Simulation summary

- monoclinic titanium molybdenum germanide TiMoGe₄ (C2/m, #12): HSE06 formation energy from the elements -0.23 eV/atom
- rhombohedral Ga₂In₅As₂Sb₅ (R3m, #160): HSE06 formation energy from the elements -0.25 eV/atom
- trigonal platinum lead bismuth oxide PtPbBiO₆ (P312, #149): HSE06 formation energy from the elements -0.65 eV/atom
- CuIn2AsTe2 (I-4m2): PBEsol formation energy from the elements -0.21 eV/atom
- trigonal lutetium carbide Lu₃C₂ (P-3m1, #164): PBEsol formation energy from the elements -0.39 eV/atom
- monoclinic cesium thallium indium iodide Cs₂TlInI₄ (P2/m, #10): LDA formation energy from the elements -1.26 eV/atom
- orthorhombic CdSnPSb (I2₁2₁2₁, #24): vdW-DF-C09 (remark: doubtful: it includes the strain energy of another functional's geometry) formation energy from the elements 0.05 eV/atom
- Li2TiF6 (Fm-3m): HSE06 formation energy from the elements -3.10 eV/atom
- rhombohedral magnesium cadmium zinc telluride MgCdZn₂Te₄ (R3m, #160): r2SCAN formation energy from the elements -0.67 eV/atom
- Si2GeSn (P3m1): LDA formation energy from the elements 0.11 eV/atom
- trigonal barium hafnium tin oxide Ba₃HfSn₂O₉ (P-3m1, #164): PBEsol formation energy from the elements -2.75 eV/atom
- orthorhombic V-W-Pd compound VWPd₂ (Cmmm, #65): optB86b-vdW formation energy from the elements -0.06 eV/atom
- Zr4AlC2As (P-6m2): r2SCAN+SOC formation energy from the elements -0.96 eV/atom
- monoclinic BaAs₂Bi (C2/m, #12): r2SCAN formation energy from the elements -0.66 eV/atom
- orthorhombic Cd₃Te₂Se (Cmc2₁, #36): PET-MAD-S 1.6 (machine-learned potential) formation energy from the elements -0.63 eV/atom
- TaAgCu4 (F-43m): SevenNet-l3i5 (machine-learned potential) formation energy from the elements 0.07 eV/atom
- orthorhombic Ca₂Pd₄SiGeP₂ (Amm2, #38): r2SCAN formation energy from the elements -0.88 eV/atom
- tetragonal Sc-Zr-Cd-Zn compound ScZrCdZn (P4mm, #99): r2SCAN formation energy from the elements -0.29 eV/atom
- cubic AgTeF₆ (Fm-3m, #225): PBEsol formation energy from the elements -1.75 eV/atom
- rhombohedral copper manganese tin oxide CuMn₂SnO₆ (R3, #146): mBEEF (remark: doubtful: it includes the strain energy of another functional's geometry) formation energy from the elements -1.63 eV/atom
- tetragonal Zr-Ti-Au compound ZrTiAu₈ (P4/m, #83): PET-OMat-S (machine-learned potential) formation energy from the elements -0.38 eV/atom
- monoclinic tungsten aluminum oxide WAlO₄ (P2₁/c, #14): PBEsol formation energy from the elements -2.46 eV/atom
- tetragonal scandium indium nitride Sc₄InN₅ (I4/m, #87): r2SCAN+rVV10 formation energy from the elements -1.80 eV/atom
- tetragonal Ga₂AlP₂As (I-4m2, #119): SCAN formation energy from the elements -0.52 eV/atom
- Cu2CdSnSSe3 (Cm): PBEsol formation energy from the elements -0.36 eV/atom
- monoclinic AsBi₃P₂ (Cm, #8): MACE-MPA-0+D3(BJ) (machine-learned potential) formation energy from the elements 0.10 eV/atom
- KRbLaYTe2S2 (P2/m): MACE-MPA-0 (machine-learned potential) formation energy from the elements -1.64 eV/atom
- tetragonal cadmium platinum arsenide CdPt₅As (P4/mmm, #123): TM formation energy from the elements -0.25 eV/atom
- tetragonal Rh-Ni-Cu compound RhNiCu₆ (P4/mmm, #123): HSE06 (remark: doubtful: it includes the strain energy of another functional's geometry) formation energy from the elements 0.06 eV/atom
- Mn2N (Pnnm): revTPSS (remark: doubtful: it includes the strain energy of another functional's geometry) formation energy from the elements -0.28 eV/atom
- cubic calcium gallium oxide Ca₄Ga₆O₁₃ (I-43m, #217): MACE-MPA-0 (machine-learned potential) formation energy from the elements -2.44 eV/atom
- orthorhombic Mg-Ag-Zn compound MgAgZn (Imma, #74): HSE06 formation energy from the elements -0.17 eV/atom